DFT results

compound; system; functional; remark; result
hydroxylated (001) surface of monoclinic ZrO₂ with 7.5 bridging OH groups per nm²; "surface Zr atom (bonded to 6 O, and to O of the adsorbate; 1.1 Å below the adsorbate-free surface's top heavy atom) beside the adsorbed product of the step O-HfCl3* + H2O → O-HfCl2(OH)* + HCl (earlier: HfCl4 binds at O-H and loses Cl as HCl), coverage 0.93 per nm²"; PBEsol ΔSCF on r2SCAN+rVV10 geometries; "its lab check passed, but had no case like this; the product may have lower forms; less sure for a transition metal in a compound"; core-level Zr 3d5/2 binding-energy shift (relative to the substrate's own line) 0.21 eV
C-type yttrium sesquioxide; N–vacancy defect pair (N(O)–V(Y)), charge +1, spin 1/2, on the Y site with 6 O at a mean 2.28 Å, about C1 symmetry, nucleus: N with 2 O at 1.36 Å and 2 Y at 2.87 to 2.94 Å, part of the defect and with the most spin; DD-PBE0 on HSE06 geometries; -; "isotropic ¹⁴N hyperfine coupling a 44.2 MHz; axial ¹⁴N hyperfine coupling b (A∥ = a + 2b) 39.5 MHz; quadrupole coupling eQVzz/h of ¹⁴N 5.00 MHz; net spin on the atom (in its Voronoi cell) 0.655 electrons"